Simulation summary

formula & system & method & remark & quadrupole coupling eQVzz/h of ¹¹⁵In [MHz] & field-gradient asymmetry η & net spin on the atom (in its Voronoi cell) [electrons] & net s spin on the atom (in its PAW sphere) [electrons] & net p spin on the atom (in its PAW sphere) [electrons] & net d spin on the atom (in its PAW sphere) [electrons] \\
\hline
c-diindium trioxide & Ti–Zn complex ($\mathrm{Ti_{In}}$–$\mathrm{Zn_{In}}$), charge +1, spin 1/2, on the In site with 6 O at a mean 2.19 Å and the In site with 6 O at a mean 2.19 Å, about C1 symmetry, nucleus: In with 6 O at 2.12 to 2.26 Å, 2.26 Å from the atom with the most spin & DFT-HSE06 & a lower, rearranged state exists & 175 & 0.51 & -0.005 & -0.002 & -0.005 & -0.001 \\